Calculated properties

[r2SCAN+rVV10] t-ZrO2(001)/cubic Cu3TaS4(100) interface: shortest distance across = 2.06 Å
[r2SCAN+rVV10] cubic Fe(110)/α-Ge3N4(10-10) interface: shortest distance across = 2.00 Å, interface dipole = 0.623 eV